Within PBEsol on rescaled r2SCAN geometries, decohesion at a (111) layer of phosphorus atoms substituting for silicon in silicon (space group Fd3̄m, cubic) (3.9 P atoms/nm² (1 per 2 primitive surface cells), charge-neutral supercell, cleaved between atomic layers 2.36 Å apart) (remark: not checked against measurements; may depend on the slab's thickness; less certain, as the guest may lift the face's reconstruction) is found to have a change in relaxed cleavage energy per phosphorus atom (energy of segregation from the crystal to the cleaved surface, negative means embrittlement) of -1.09 eV, a relative change in relaxed cleavage energy compared with the pristine crystal of -24.0 % and a Griffith work of fracture after relaxation (both fracture surfaces together) of 2.16 J/m2.